Calculated properties

ZnInGaO$_4$ (space group No. 160) (ordered model) was studied in HSE06, where its Ga–O distance to the 3 nearest O neighbors equals 1.91 Å, its radial force constant k$_r$ between Ga and each of its 3 nearest O neighbours equals 7.0 eV/Å², its Ga–O distance (4th to 5th nearest O atoms) equals 1.96 Å and its k$_{stretch}$(Ga–O) for the 4th–5th nearest O equals 4.8 eV/Å².